With r2SCAN+U, we obtain for double perovskite Sr$_{2}$FeSbO$_{6}$ [P2$_{1}$/c] a magnetic moment per atom of 0.00 μB/atom.
With r2SCAN shifted to the HSE06 gap, we obtain for LaAgSbF [P4/nmm] a theoretical absorption onset energy minus bandgap of 0.07 eV, an energy at which direct absorption first reaches 10 per micrometre of 1.85 eV, a 589 nm absorption coefficient due to k-conserving transitions of 32 per μm and an ideal solar conversion efficiency of a 0.5 micron thick PV cell without phonon-assisted absorption of 1.2 %.
With DFT-r2SCAN, we obtain for Nb$_{2}$Se$_{3}$ [P2$_{1}$/m] a second-order elastic constant C$_{11}$ of 109 GPa, a second-order elastic constant C$_{12}$ of 33.9 GPa, a second-order elastic constant C$_{13}$ of 47.6 GPa, a second-order elastic constant C$_{22}$ of 152 GPa, a second-order elastic constant C$_{23}$ of 49.3 GPa and a second-order elastic constant C$_{33}$ of 142 GPa.
Calculations on CaMgIn [P4/nmm] with DFT-r2SCAN yield a width of the hyperbolic frequency range of 0.28 eV and an average interband ε₂ between 800 and 2500 nm of 24.
Calculations on Sr2OTe [Cmcm] with r2SCAN+rVV10 shifted to the HSE06 gap yield a theoretical absorption onset energy minus bandgap of 0.50 eV, an energy at which direct absorption first reaches 10 per micrometre of 3.81 eV, a 589 nm absorption coefficient due to k-conserving transitions of 0.00 per μm and an ideal solar conversion efficiency of a 0.5 micron thick PV cell without phonon-assisted absorption of 5.1 %.
Calculations on Cs$_{3}$YSc$_{2}$Te$_{6}$ [C2/m] with r2SCAN+rVV10 shifted to the HSE06 gap yield a zero-frequency electronic refractive index of 2.56, an optical dielectric constant of 6.57, a n at 589 nm of 2.98, a long-wavelength Δn of 0.148, a Δn(589 nm) of 0.357 and an energy at which direct absorption first reaches 1 per micrometre of 2.38 eV.
With DFT-r2SCAN, we obtain for Ca$_{2}$MnPt$_{3}$Ga$_{4}$ [P$\bar{4}$m2] a Ca 3d partial density of states at the Fermi level per eV per Ca atom of 0.36, a Mn 3d partial density of states at the Fermi level per eV per Mn atom of 0.56, a Pt 5d partial density of states at the Fermi level per eV per Pt atom of 0.26, a Ga 4s partial density of states at the Fermi level per eV per Ga atom of 0.049 and a Ga 4p partial density of states at the Fermi level per eV per Ga atom of 0.51.
Calculations on ZrCoPtIn [F$\bar{4}$3m] with DFT-r2SCAN yield a magnitude of m$_{s}$(Co) with SOC of 1.80 μ_B.
Calculations on indium selenochloride (InSeCl) [P2$_{1}$/c] with DFT-HSE06 yield a theoretical minimum vertical gap between the valence and conduction bands of 2.90 eV and a theoretical E$_{g}$^SOC of 2.85 eV.
Calculations on RbLiSeF$_{6}$ [P312] with r2SCAN shifted to the HSE06 gap yield an energy at which direct absorption first reaches 1 per micrometre of 5.83 eV, a theoretical absorption onset energy minus bandgap of 0.16 eV, an energy at which direct absorption first reaches 10 per micrometre of 5.93 eV, a 589 nm absorption coefficient due to k-conserving transitions of 0.00 per μm and an ideal solar conversion efficiency of a 0.5 micron thick PV cell without phonon-assisted absorption of 0.0 %.
Calculations on RbDyW$_{2}$O$_{8}$ [P$\bar{3}$m1] with r2SCAN shifted to the HSE06 gap yield a refractive index perpendicular to the c axis at 589 nm of 1.73 and a refractive index for 589 nm light polarised parallel to the c-axis of 1.78.
Calculations on HfTiN2 [P4/mmm] with DFT-r2SCAN yield a mean net atomic charge of Hf from Bader analysis of 2.14 e, a mean net atomic charge of Ti from Bader analysis of 1.74 e and a mean net atomic charge of N from Bader analysis of -1.94 e.
Calculations on BiAlCrO$_{6}$ [P4$_{2}$nm] with DFT-r2SCAN yield a maximum spin moment within an atomic sphere of 1.67 μ_B and a total energy of the lowest non-AM ordering minus that of the lowest AM ordering of -4.6 meV per magnetic atom.
With DFT-r2SCAN, we obtain for YZnSn2 [P4/nmm] a compression modulus of 67 GPa.
With DFT-r2SCAN, we obtain for Fe$_{2}$NiRh$_{9}$ [P4/mmm] an average QTAIM atomic volume of Fe of 9.8 Å³, an average QTAIM atomic volume of Ni of 10.3 Å³ and an average QTAIM atomic volume of Rh of 14.5 Å³.
Calculations on PdIn$_{5}$ [Pmma] with DFT-r2SCAN yield a bare intraband plasma frequency ħω_p of 5.63 eV, a lowest of the three principal unscreened plasma energies of 4.68 eV, a lowest plasmon excitation energy of 12.04 eV, a plasmonic quality factor −ε$_{1}$/ε$_{2}$ at 633 nm of 1.1, a solar absorptance of an opaque sample of 20 % and a daylight transmission at 10 nm thickness of 14 %.
Calculations on C$_{3}$H$_{4}$FeO$_{5}$ [Pc] with r2SCAN+U+rVV10 yield an E$_{form}$ of -0.96 eV atom⁻¹.
With r2SCAN+U, we obtain for MnAlF$_{5}$ [Cmcm] an electron effective mass m* of 0.65 mₑ.
Calculations on Na$_{2}$AgUCl$_{8}$ [P2/m] with r2SCAN+U yield an effective electron mass along c* of 39 mₑ.
Calculations on Ba$_{6}$PtAu$_{2}$S [R3] with DFT-r2SCAN yield a shortest Ba–Pt distance of 3.16 Å, a shortest Ba–S distance of 3.18 Å and a shortest Ba–Au distance of 3.27 Å.
With r2SCAN+rVV10, we obtain for MnZrSe$_{4}$ [P2/m] a shortest Mn–Se distance of 2.52 Å and a shortest Zr–Se distance of 2.67 Å.
With DFT-r2SCAN, we obtain for Sc6PtAs2 [P-62m] a N(E$_{F}$) of 0.65 per eV per atom.
With r2SCAN+rVV10, we obtain for C$_{17}$H$_{11}$NO [P$\bar{1}$] a shortest C–H distance of 1.08 Å, a shortest C–N distance of 1.16 Å, a shortest C–O distance of 1.35 Å and a smallest carbon–carbon separation d$_{min}$ of 1.36 Å.
With DFT-r2SCAN, we obtain for Ca$_{2}$InGa$_{2}$ [Cmmm] a real part of the dielectric function at 633 nm of -5.7 and a dielectric loss factor ε″ at 633 nm wavelength of 20.